DFT results

Compound & Space group & System & Theory & Remark & Valence band maximum below the vacuum level [eV] \\
\hline
PtTeSe & - & sheet & LDA & doubtful & 5.1 \\
(010)-oriented Zn$_{3}$S$_{2}$Se surface & Imm2, #44 & 5.8 Å film & GGA-PBEsol & - & 5.7 \\